First-principles data

HSE predicts that CaNiSe2 [Cmcm, No. 63] (remark: doubtful) has a calculated bandgap of 0.4 eV.